DFT results

| Formula | Symmetry | Case | Method | Remark | Result |
|---|---|---|---|---|---|
| Sc<sub>3</sub>AlN<sub>4</sub> | #221 | neutral vacancy on the nitrogen sublattice (V<sub>N</sub>) (next to 6 Sc), 32-atom simulation cell, with respect to the elemental phases | GGA-PBE | - | E<sub>form</sub> 3.8 eV |
| CdHgTe2 | R3m | neutral Cd-on-Hg antisite, 28-atom cell, from the pure elements | GGA-PBEsol | - | E<sub>form</sub> -0.4 eV |
| Ta<sub>2</sub>AsP(11-20) | #187 | 5.0 Å thin film | r²SCAN+SOC | - | computed bandgap energy 0.0 eV |
| Al<sub>2</sub>TeSe | - | sheet | r2SCAN meta-GGA | - | conduction-band effective mass 0.43 m_e |
| Sn<sub>3</sub>Si<sub>5</sub>GeC<sub>9</sub> | #157 | - | SevenNet-0 (machine-learned potential) | - | E<sub>form</sub> 0.3 eV/atom |
| CuTaO<sub>3</sub>(11-20) | #167 | 10.3 Å thin film | RPBE | doubtful: it includes the strain energy of another functional's geometry | surface energy per unit area 0.6 J m⁻² |
| auricupride (AuCu<sub>3</sub>) | - | (111) face, 8.7 Å thin film | GGA-PBE | - | work function 4.8 eV |
| SnPtSe<sub>4</sub> | #12 | sheet, 1 layer thick | PBE+D3(BJ) | - | computed bandgap energy 0.8 eV |